First-principles data

Crystal, System, Method, Shortest bond length F-Zr [Å], Longest bond length F-Zr [Å]
fluorinated m-ZrO2(001) with 7.5 bridging F/nm², surface F atom (bonded to 2 Zr; 0.6 Å below the surface's top heavy atom; one of 4 alike), r2SCAN+rVV10, 2.14, 2.15